Formula, Symmetry, System, Method, Result
Ga3AuCa4, No. 25, -, r²SCAN, unit-cell edge length a 4.173 Å; lattice parameter b 4.394 Å; c 11.29 Å
Mg2LaPd, Cmcm, "Cd substituting for Mg, 1 in 12", PBEsol+SOC, electronic DOS in a window of about ±0.4 eV centered on the Fermi energy 0.572 states/eV per atom